With r²SCAN, we obtain for ZrBeSi (P63/mmc) (-1.5% biaxial strain in the (10-10) plane) a strain energy Es of 6.571 meV per atom and an average in-plane stress (tensile positive) of -4.950 GPa.
With PET-OMAD-S (machine-learned potential), we obtain for Ga6PSb5 (Cm) a cell volume per atom of 26.9 Å³ per atom.